formula	symmetry	functional	mean bond length between the Zn site and its 4 nearest neighbours [Å]
Zn3Cd4SeTe6	Cm	PBEsol	2.630
ordered Zn0.75Hg0.25S0.5Se0.5	Cm, #8	r2SCAN	2.412